Calculated properties

HSE06@PBE gives Na2ZnSiO4 in Pc a theoretical band gap of 5.13 eV.
AM05 predicts that CdCuV2O7 in #5 has a theoretical band gap of 0.00 eV.